Calculated properties

F_O defect in amorphous InGaZnO$_4$ with a low mass density of 5.53 g cm⁻³, where the removed O had bonds to Zn (2.07 and 2.17 Å) and In (2.09 and 2.15 Å)
functional: HSE
remark: a learned potential made the glass; not checked against measurements; one site in one model
Fermi level, counted upwards from the conduction band minimum, at which the ion takes two electrons and parts into a neutral O vacancy and a distant ion (charge +1): 0.11 eV